First-principles data

Formula	Space group	Case	Theory	Remark	Result
cubic SiC (3C, F-43m) with 3.12% of the carbon atoms replaced by titanium (1.5×10²¹ cm⁻³)	-	periodic impurity array (q = 0), undoped r2SCAN latt. params., site sym. 3m, w/o SOC	r2SCAN	not checked against measurements	doping shift ΔEv of the lowest-energy component of the split VB edge -0.242 eV; spectral weight of the lowest sublevel of the split valence band edge 75 %; doping-induced shift of the second-lowest sublevel of the split valence band edge 0.973 eV; second-lowest-sublevel spectral weight of the split valence band edge Ev 12 %
bare rhodium (111) substrate	-	band of the bend of CH bonded to two C and Rh (mixed with the C-C stretch of CH bonded to two C and Rh; the 4th highest in wavenumber of 6 such; 2 modes per cell) at the reacting site before the step C5H5* + H* → CpH (earlier: CpH dissociates at a bond to H), A_cell = 1.0 nm²	rev-vdW-DF2	such values missed their lab check in r2SCAN+rVV10	harmonic freq. (intensity-weighted avg.) 925 cm^-1
monoclinic ZrO2	P21/c	La on Zr's site next to La on Zr's site, charge -1, spin 1/2, about C1 symmetry, nucleus: Zr with 7 O at 2.07 to 2.20 Å, 2.18 Å from the atom with the most spin	r2SCAN on HSE06 geometries	this charge is never the stable one; the sign means little, as η is near 1	⁹¹Zr quadrupole coupling constant CQ -26.5 MHz
grain-boundary diffusion of In along the (11-21)[1-100] symmetric tilt boundary of hcp Ru	-	-	r2SCAN	this method missed its lab check	substitutional In energy relative to the most stable In site there 0.00 eV; E(In_Ru + V_Ru pair) − E(most stable In state there) 1.30 eV
zinc-blende SiGe	-	vacancy-Ga pair (VSi–GaSi), an ordered alloy, charge 0, spin 1/2, about C1 symmetry, nucleus: Ge with 3 Si at 2.40 to 2.41 Å, with the most spin	DD-PBE0 on HSE06 geometries	-	Voronoi spin population of the atom 0.324 electrons
amorphous InGaZnO4 surface model (OH coverage = 6.9 nm⁻²)	-	band of the Al-O stretch of O bonded to Al, Ga and In (mixed with the In-O stretch of O bonded to Al, Ga and In; one mode per cell) at the reacting site after the step O-AlMe(OiPr)* + H2O → O-Al(OH)(OiPr)* + CH4 (earlier: AlMe2(OiPr) monomer binds at O-H and loses Me as CH4), A_cell = 1.2 nm²	PBEsol	one small patch, and a learned potential made the glass; the product may have lower forms	avg. bond length (stretching bonds) 1.788 Å
amorphous mixed oxide of indium, gallium and zinc in the atomic proportions 1:2:1	-	O atom (bonded to 2 In, 1 Ga and 1 Zn; 2.69 Å from the defect) at an O vacancy holding one H (charge -1; as H on metal; the missing O was bonded to 1 In, 1 Ga and 1 Zn; nearest metals In at 1.6 Å, Zn at 1.9 Å, Ga at 2.1 Å, Ga at 3.1 Å and Ga at 3.3 Å)	r2SCAN	not checked against measurements; a learned potential made the glass; it may ionize in a larger cell; metals trap two of the electrons, and in HSE06 such forms are almost never as stable as charge +1; includes a lasting rearrangement of the glass; without the cell's charged background, about 0.2 eV higher per unit of positive charge; with the core hole its sign may differ	initial-state ΔBE(O 1s) vs. the O mean in the defect-free film -0.25 eV; O 1s BE shift (initial state only, same atom, defective minus pristine) -0.13 eV
reaction Al(CH3CH(CH2)CH3)3* → Al(CH3CH(CH2)CH3)2* + CH3CH(CH2)CH3* on Al/Sc-terminated Al3Sc(111) precovered with 2.5 CH3CH(CH2)CH3 per nm²	-	lateral cell area: 2.03 nm²	rev-vdW-DF2	this method missed its lab check on clean surfaces' barriers	transition-state energy relative to the adsorbed reactant 0.32 eV; coverage-induced shift of the transition-state energy from its clean-surface value, both relative to the gas phase 0.43 eV